Calculated properties

Task: estimate the transition-state theory on r2SCAN+rVV10 result for the reaction O-H* + HfCp(OMe)3 → O-Hf(OMe)3* + CpH (HfCp(OMe)3 = (cyclopentadienyl)trimethoxohafnium) at a full inhibitor layer of butanethiol (bound by BuSH + OH* → C4H9S* + H2O; 3.3 per nm²), less one molecule per cell, on amorphous HfO2 with 6.7 OH per nm² (1.19 nm² cell, gas at 10 Pa) (remark: not checked against measurements; one patch of a glass that a learned potential made; with estimated vibrations).
Answer: log10 of the net rate per site in s⁻¹, ignoring competing reactions (150 °C) -6.1, log10 of the net rate per site in s⁻¹, ignoring competing reactions (250 °C) -5.7 and log10 of the net rate per site in s⁻¹, ignoring competing reactions (350 °C) -5.9